First-principles data

1. cubic strontium titanium trioxide (Pm-3m), +0.8% uniaxial strain along [111]: DFT-PBEsol unit-cell edge length a 3.901 Å, mass per unit volume 5.131 g/cc, mean nearest-neighbor separation 2.110 Å, minimum distance from O to its nearest neighbors 1.951 Å, longest O–X distance (X = first-shell neighbor) 1.951 Å, average lateral strain -0.191 % [experiment: unstrained SrTiO3 (Pm-3m): a = 3.905 Å; unstrained SrTiO3 (tausonite, cubic perovskite, Pm-3m): density 5.12 g/cm³]
2. Li4NbFe3O8 (C2/m): PBE+U unit-cell edge length a 10.47 Å, cell parameter along the b axis 6.077 Å, lattice constant c 6.038 Å, conventional-cell β 124.5 degrees